| compound | space group | method | magnetic moment per atom [μB per atom] |
|---|---|---|---|
| Sc2MnH6 | Fm-3m | r2SCAN meta-GGA | 0.07 |
| monoclinic sodium bismuth sulfide | C2/c | DFT (PBE) | 0.00 |
| CsKMnGa4O9 | Cm | r²SCAN+U | 0.00 |
| CsCl-type HfN | Pm-3m | r2SCAN meta-GGA | 0.07 |